Calculated properties

| crystal | space group | case | theory | remark | result |
|---|---|---|---|---|---|
| zinc-blende GeSi | F4̄3m | interstitial As (Asᵢ) | r2SCAN with HSE06 band edges | a lower state may be missing; such peaks were too low in GaN | luminescence peak if a centre of charge +1 captures an electron radiatively 0.40 eV |
| rutile tin(IV) oxide | P4₂/mnm | Ba dopant on a Sn site (Ba_Sn) | r2SCAN with HSE06 band edges | such peaks were too low in GaN | luminescence peak if a centre of charge 0 captures an electron radiatively 1.30 eV |
| GeSi₃ | P4̄m2 | Sr dopant on a Ge site (Sr_Ge), atomically ordered alloy | r2SCAN with HSE06 band edges | such peaks were too low in GaN; this method missed its lab check on levels | emission peak energy for radiative hole capture in charge state -1 0.48 eV |
| rhombohedral BaTiO3 | R3m | As on O's site | r2SCAN with HSE06 band edges | such peaks were too low in GaN; this method missed its lab check on levels | emission peak energy for radiative hole capture in charge state -1 2.07 eV |
| In₃AlAs₄ | P4̄3m | Ru dopant on an Al site (Ru_Al), atomically ordered alloy | r2SCAN+rVV10 with HSE06 band edges | such peaks were too low in GaN | emission peak energy for radiative hole capture in charge state 0 0.66 eV |
| 2H-MoS2 | P63/mmc | Zr on Mo's site | r2SCAN+rVV10 with HSE06 band edges | such peaks were too low in GaN | emission peak energy for radiative hole capture in charge state -2 0.78 eV |
| 2H-molybdenum(IV) telluride | - | Si dopant on a Te site (Si_Te) | r2SCAN+rVV10 with HSE06 band edges | a lower state may be missing; such peaks were too low in GaN | emission peak energy for radiative hole capture in charge state -1 0.63 eV |
| rutile MgF2 | P42/mnm | S on F's site | r2SCAN with HSE06 band edges | such peaks were too low in GaN; this method missed its lab check on levels | emission peak energy for radiative hole capture in charge state -1 3.66 eV |
| YAl₃N₄ | Cm | C dopant on an Al site (C_Al), ordered compound, not a random alloy, Wyckoff site 2a, 4 × N at d_avg = 1.96 Å | r2SCAN with HSE06 band edges | such peaks were too low in GaN; this method missed its lab check on levels | emission peak energy for radiative hole capture in charge state -1 1.36 eV |
| Al₇BN₈ | Cm | Sn dopant on an Al site (Sn_Al), ordered alloy, Wyckoff position 4b, coordinated by 4 N at an average distance of 1.90 Å | r2SCAN with HSE06 band edges | a charge may not be stable; such peaks were too low in GaN; this method missed its lab check on levels | emission peak energy for radiative hole capture in charge state 0 2.59 eV |
| 2H-MoSe2 | P63/mmc | Na on Mo's site | r2SCAN+rVV10 with HSE06 band edges | such peaks were too low in GaN | emission peak energy for radiative hole capture in charge state -2 0.89 eV |
| IGZO (ZnInGaO₄) | R3m | Pt dopant on a Ga site (Pt_Ga) | r2SCAN with HSE06 band edges | such peaks were too low in GaN | luminescence peak if a centre of charge +1 captures an electron radiatively 0.90 eV |
| InAl₇N₈ | Cm | Mg dopant on an In site (Mg_In), atomically ordered alloy | r2SCAN with HSE06 band edges + a polaron self-interaction correction | such peaks were too low in GaN; this method missed its lab check on levels | luminescence peak if a centre of charge 0 captures an electron radiatively 2.86 eV |
| alpha-quartz silicon(IV) oxide | - | P dopant on a Si site (P_Si) | r2SCAN with HSE06 band edges | such peaks were too low in GaN; this method missed its lab check on levels | emission peak energy for radiative hole capture in charge state -1 2.38 eV |
| zinc telluride (ZnTe) | F4̄3m | Re dopant on a Zn site (Re_Zn) | r2SCAN+rVV10 with HSE06 band edges | such peaks were too low in GaN | luminescence peak if a centre of charge +1 captures an electron radiatively 0.93 eV |
| CuAu-I GaAlAs₂ | - | interstitial Ti (Tiᵢ), atomically ordered alloy | r2SCAN with HSE06 band edges | a lower state may be missing; such peaks were too low in GaN | luminescence peak if a centre of charge +2 captures an electron radiatively 1.17 eV |